DFT results

Within r²SCAN+rVV10, Cs₂Rb₃Na₂Ag₈V₅O₂₀ (001) [I-42m, no. 121] (remark: from the mean of two faces 1.8 eV apart; about 1.0 eV more on a face of like energy) is found to have a semilocal electron affinity of 2.49 eV and a semilocal ionisation energy of 4.37 eV.
Within r²SCAN+rVV10, ordered K₀.₅Na₀.₅AlTeS (110) [P42₁2, no. 90] (remark: the crystal distorts in a learned potential) is found to have a semilocal electron affinity of 1.16 eV and a semilocal ionisation energy of 3.73 eV.
BaZn(PO₄)F (010) [Cc, no. 9] was studied in DFT-r2SCAN (remark: a learned potential puts a cut that couldn't be used 0.05 J/m² lower), where its semilocal electron affinity equals 2.32 eV and its semilocal ionisation energy equals 7.46 eV.
BaHfN₂ (100) [P2₁/c, no. 14] was studied in r²SCAN+rVV10, where its semilocal electron affinity equals -0.05 eV and its semilocal ionisation energy equals 1.89 eV.
ThHf₂O₆ (31-1) [C2/c, no. 15] was studied in DFT-r2SCAN (remark: about 0.9 eV less on a face of like energy), where its semilocal electron affinity equals 2.00 eV and its semilocal ionisation energy equals 7.10 eV.
The (100) surface of AgHg2BS4 [Pmn21] was studied in r²SCAN+rVV10 (remark: edges about 0.4 eV higher on a face of like energy), where its semilocal electron affinity equals 4.94 eV and its semilocal ionisation energy equals 5.96 eV.
Ti₁₂GeW₂O₃₂ (001) [C2, no. 5] was studied in r²SCAN+rVV10 (remark: about 0.5 eV more on a face of like energy; a learned potential puts a cut that couldn't be used 0.15 J/m² lower), where its semilocal electron affinity equals 4.66 eV and its semilocal ionisation energy equals 7.43 eV.
Within DFT-r2SCAN, Ba₂WO₂N₂ (010) [P2₁/c, no. 14] is found to have a semilocal electron affinity of 0.06 eV and a semilocal ionisation energy of 3.37 eV.